Compound  System  Theory  Remark  Initial-state Ga 2p binding-energy shift from the perfect crystal (mean over 2 atoms 4.4 Å from the defect's centre) [eV]  Initial-state Ga 2p binding-energy shift from the perfect crystal (mean over 4 atoms 5.2 Å from the defect's centre) [eV]  Initial-state Ga 2p binding-energy shift from the perfect crystal (one atom 5.9 Å from the defect's centre) [eV]  Initial-state Ga 2p binding-energy shift from the perfect crystal (one atom 6.1 Å from the defect's centre) [eV]
gallium arsenide  Sn(Ga)–Be(Ga), charge 0  DFT (r2SCAN)  such values missed their lab check, which had only other elements; one k-point can split like atoms by about 0.3 eV  -0.06  -0.08  -0.10  0.11